Computed values

With DSH, we obtain for Ti$_\text{Al}$ in ordered AlP$_{0.75}$As$_{0.25}$ [I-42m, #121] (site fraction 1/16) (remark: doubtful: the run may have ended in a false, metastable or unconverged electronic or spin state) a calculated widest gap near the Fermi level of 0.956 eV and a calculated gap between filled and empty levels of 0.000 eV.
Calculations on Te$_\text{Se}$ (site 4 of 4) in Mo$_2$RuSe$_4$ [P-1, #2] (site fraction 1/16) with DFT (PBEsol) yield a substitution energy of 0.6 eV.